Ba3Ge4Mg7 (C2/m) by DFT (r2SCAN) => elastic stiffness C11 89.6 GPa, elastic stiffness C12 20.6 GPa, elastic stiffness C13 11.8 GPa, elastic stiffness C22 87.6 GPa, elastic stiffness C23 32.7 GPa, elastic stiffness C33 60.2 GPa
Au3BiO6 (C2/m) by DFT (r2SCAN) => elastic stiffness C44 34.8 GPa, elastic stiffness C55 37.3 GPa, elastic stiffness C66 56.0 GPa, elastic stiffness C15 35.2 GPa, elastic stiffness C25 -7.4 GPa, elastic stiffness C35 14.2 GPa
ordered Ba3Sb1.5As0.5 (P2_1/c) by r2SCAN+rVV10 => elastic stiffness C46 -0.5 GPa
CuGe2IrY (I-4m2) by DFT (r2SCAN) => elastic stiffness C11 190 GPa, elastic stiffness C12 76.3 GPa, elastic stiffness C13 116 GPa, elastic stiffness C33 210 GPa, elastic stiffness C44 53.0 GPa, elastic stiffness C66 17.0 GPa
CaMgP (I4/mmm) by DFT (r2SCAN) => elastic stiffness C11 114 GPa, elastic stiffness C12 46.2 GPa, elastic stiffness C13 20.6 GPa, elastic stiffness C33 135 GPa, elastic stiffness C44 45.5 GPa, elastic stiffness C66 65.5 GPa
Ba3InZn (Cmcm) by r2SCAN+rVV10 => elastic stiffness C44 9.5 GPa, elastic stiffness C55 11.7 GPa, elastic stiffness C66 9.5 GPa
Ba8In2Rh (C2/m) by DFT (r2SCAN) => elastic stiffness C44 7.1 GPa, elastic stiffness C55 2.1 GPa, elastic stiffness C66 10.5 GPa, elastic stiffness C15 -1.1 GPa, elastic stiffness C25 -1.3 GPa, elastic stiffness C35 -0.7 GPa
AuC3Zr4 (P6_3/mmc) by DFT (r2SCAN) => elastic stiffness C11 341 GPa, elastic stiffness C12 103 GPa, elastic stiffness C13 112 GPa, elastic stiffness C33 287 GPa, elastic stiffness C44 62.2 GPa
Ca5Ir (Pnma) by DFT (r2SCAN) => elastic stiffness C11 49.0 GPa, elastic stiffness C12 18.8 GPa, elastic stiffness C13 20.3 GPa, elastic stiffness C22 42.6 GPa, elastic stiffness C23 10.3 GPa, elastic stiffness C33 41.5 GPa
Zr2MoCu (Fm-3m) by DFT (r2SCAN) => elastic stiffness C11 205 GPa, elastic stiffness C12 112 GPa, elastic stiffness C44 61.4 GPa
N2Sc3Zn (P6_3/mmc) by DFT (r2SCAN) => elastic stiffness C11 264 GPa, elastic stiffness C12 84.9 GPa, elastic stiffness C13 53.8 GPa, elastic stiffness C33 219 GPa, elastic stiffness C44 36.7 GPa
MnMoSe4 (P-6m2) by r2SCAN+rVV10 => elastic stiffness C11 139 GPa, elastic stiffness C12 34.6 GPa, elastic stiffness C13 12.5 GPa, elastic stiffness C33 43.0 GPa, elastic stiffness C44 11.3 GPa